Compound; Symmetry; Case; Theory; Result
antifluorite Mg2Si; -; -2% equibiaxial strain in (111); N12; "E_strain 7.864 meV per atom; average in-plane stress (σxx + σyy)/2 (tensile > 0) -3.174 GPa"
GaV4Ge; P4/mmm; -2% equibiaxial strain in (001); SevenNet-l3i5 (machine-learned potential); "E_strain 8.372 meV per atom; average in-plane stress (σxx + σyy)/2 (tensile > 0) -4.852 GPa"
3R-MoS2; R3m; +1.5% uniaxial strain parallel to [11-20]; LDA; "E_strain 2.435 meV per atom; uniaxial stress (+ tensile, − compressive) 3.153 GPa"
FeNb5; P4/mmm; +0.8% equibiaxial strain in (001); MACE-MPA-0 (machine-learned potential); "E_strain 1.930 meV per atom; average in-plane stress (σxx + σyy)/2 (tensile > 0) 2.246 GPa"
TiSc4O8; C2/m; +1.5% biaxial (010) strain at constant perpendicular cell length; PBEsol; "E_strain 4.878 meV per atom; average in-plane stress (σxx + σyy)/2 (tensile > 0) 4.208 GPa"
L12 TiPd3; Pm-3m; +1% biaxial strain in the (001) plane; SevenNet-l3i5 (machine-learned potential); "E_strain 1.832 meV per atom; average in-plane stress (σxx + σyy)/2 (tensile > 0) 1.897 GPa"
AcAgOSe; P4/nmm; +0.5% biaxial strain in the (110) plane; PBEsol; "E_strain 0.388 meV per atom; average in-plane stress (σxx + σyy)/2 (tensile > 0) 0.605 GPa"
In4P2AsSb; P3m1; -2% equibiaxial strain in (0001); GFN1-xTB (tight binding); "E_strain 6.915 meV per atom; average in-plane stress (σxx + σyy)/2 (tensile > 0) -1.864 GPa"
Ga6InP5As2; R3m; -0.75% uniaxial strain parallel to [11-20]; PET-OMat-S (machine-learned potential); "E_strain 0.445 meV per atom; uniaxial stress (+ tensile, − compressive) -0.828 GPa"
Co9TiTa2; P-3m1; -1.5% equibiaxial strain in (0001); EAM (force field); "E_strain 6.789 meV per atom; average in-plane stress (σxx + σyy)/2 (tensile > 0) -6.024 GPa"
RhLiS2; P-3m1; under +4.5% shear between [0001] and [1-100]; PET-MAD-S 1.6+D3(BJ) (machine-learned potential); "E_strain 3.392 meV per atom; τ_shear 1.573 GPa"
TaLuO4; P2/c; +2.4% uniaxial strain parallel to [010]; PET-MAD-S 1.6 (machine-learned potential); "E_strain 2.244 meV per atom; uniaxial stress (+ tensile, − compressive) 2.225 GPa"
Ag8SF6; R-3; +1.5% equibiaxial strain in (10-10); SG4; "E_strain 0.506 meV per atom; average in-plane stress (σxx + σyy)/2 (tensile > 0) 0.413 GPa"
R-Nb2O5; -; -1% uniaxial strain parallel to [001]; PET-OMat-S (machine-learned potential); "E_strain 0.893 meV per atom; uniaxial stress (+ tensile, − compressive) -1.969 GPa"
ordered Ga0.25Al0.75N; Amm2; -1.5% equibiaxial strain in (001); r2SCAN; "E_strain 4.761 meV per atom; average in-plane stress (σxx + σyy)/2 (tensile > 0) -4.701 GPa"
Al3As2Sb; P3m1; -1% equibiaxial strain in (0001); PBEsol; "E_strain 2.243 meV per atom; average in-plane stress (σxx + σyy)/2 (tensile > 0) -1.422 GPa"
Mg5S3SeTe; Imm2; under +4.5% shear between [100] and [010]; vdW-DF-cx; "E_strain 1.694 meV per atom; τ_shear 0.476 GPa"
AcHgO6I; P312; +3% biaxial strain in the (0001) plane, other dimensions held; PBEsol; "E_strain 24.39 meV per atom; average in-plane stress (σxx + σyy)/2 (tensile > 0) 7.829 GPa"
MgYScPt2; I-4m2; +1.5% biaxial strain in the (001) plane; PET-OMat-S (machine-learned potential); "E_strain 3.144 meV per atom; average in-plane stress (σxx + σyy)/2 (tensile > 0) 1.558 GPa"
Pb3Mg2S5; R-3m; +2% uniaxial strain parallel to [1-100]; r2SCAN; "E_strain 1.936 meV per atom; uniaxial stress (+ tensile, − compressive) 1.339 GPa"
rutile SnO2; P42/mnm; +2% biaxial strain in the (100) plane, other dimensions held; rigid-ion Morse (force field); "E_strain 14.07 meV per atom; average in-plane stress (σxx + σyy)/2 (tensile > 0) 8.988 GPa"
Ca2Ge; Fm-3m; +1.5% biaxial strain in the (001) plane, other dimensions held; r2SCAN; "E_strain 3.900 meV per atom; average in-plane stress (σxx + σyy)/2 (tensile > 0) 1.441 GPa"
Li2RbCsI4; Imm2; -1% equibiaxial strain in (100); r2SCAN; "E_strain 0.613 meV per atom; average in-plane stress (σxx + σyy)/2 (tensile > 0) -0.237 GPa"
PtZrGe; F-43m; -4.5% equibiaxial strain in (001); PBEsol; "E_strain 53.57 meV per atom; average in-plane stress (σxx + σyy)/2 (tensile > 0) -9.886 GPa"